Calculated properties

Zr₄MoGa₃ [I4/mcm, No. 140] by r2SCAN+SOC => E_form -0.54 eV per atom
MgTl₂SiSe₄ [I-42m, No. 121] by DFT-LDA => E_form -0.62 eV per atom